DFT results

1. unmodified RuAl (110) surface, ordered monolayer of the thiol C12H10S (R-SH → RS* + ½ H2, R = biphenyl-4-yl): rev-vdW-DF2 (remark: not checked against measurements; r2SCAN+rVV10's magnetism here may be an artefact; a small difference, which magnifies errors; at one density or more, a ring has leant over, and binds through its carbons) differential reaction energy per molecule from 3.19 to 3.99 molecules/nm² (negative = favorable) -2.2 eV